Compound; Case; Method; Remark; Result
reaction MoCl5* + Si* → MoCl4* + SiCl* on Si-terminated tetragonal MoSi2(112) precovered with 16.9 Si per nm²; 1.24 nm² cell; harmonic transition-state theory on rev-vdW-DF2; "this method missed its lab check on clean surfaces' barriers; the surface itself rearranges; the layer rearranges into a lower form than its reference; the layer has a lower arrangement that the search missed; may be too fast, as any rise to the separated fragments isn't counted"; "common logarithm of the rate constant of the forward reaction in s⁻¹ per site, at 200 °C and unit coverages 4.4; common logarithm of the rate constant of the forward reaction in s⁻¹ per site, at 300 °C and unit coverages 5.8; common logarithm of the rate constant of the forward reaction in s⁻¹ per site, at 400 °C and unit coverages 6.8"
gas-phase dissociation AlMe3(thf) → AlMe2(thf) + CH3; thf: tetrahydrofuran; r²SCAN-D4//ωB97X-D3(BJ); not checked against measurements; dissociation energy at 0 K 3.38 eV
a-HfO2/a-InGaZn4O7 stack; "O atom (bonded to 1 Ga at 1.81 Å and 3 Zn at 2.02 to 2.07 Å; 6.9 Å into the amorphous InGaZn4O7 from the interface) in a stack"; HSE06 ΔSCF; "atoms' shifts narrowly missed their lab check; one small model of the interface"; O 1s CLS vs. mean BE inside a-InGaZn4O7 0.52 eV
reaction CH2NCCH* + O* → CHCNCH* + OH* on the Ru(10-11) surface; -; harmonic transition-state theory on rev-vdW-DF2; this method missed its lab check on barriers; "common logarithm of the rate constant of the forward reaction in s⁻¹ per site, at 200 °C and unit coverages -5.6; common logarithm of the rate constant of the forward reaction in s⁻¹ per site, at 300 °C and unit coverages -2.2; common logarithm of the rate constant of the forward reaction in s⁻¹ per site, at 400 °C and unit coverages 0.2; common logarithm of the rate constant of the back reaction in s⁻¹ per site, at 300 °C and unit coverages 3.0"